We ran HSE06 on Cs$_{2}$TlCdGaSe$_{4}$ (P2$_{1}$2$_{1}$2$_{1}$) and found that its volume is 35.8 Å³/atom.